Q: What does HSE06 give for SrCd3C4N8 (space group #166) (remark: doubtful: it includes the strain energy of another functional's geometry)?
A: The energy of mixing from CdCN2 and SrCN2 in the R-3m structure is 14.80 meV/atom.

Task: estimate the HSE06 result for SrCdC2N4 (space group P2/m) (remark: doubtful: it includes the strain energy of another functional's geometry).
Answer: energy of mixing from CdCN2 and SrCN2 in the R-3m structure 21.27 meV/atom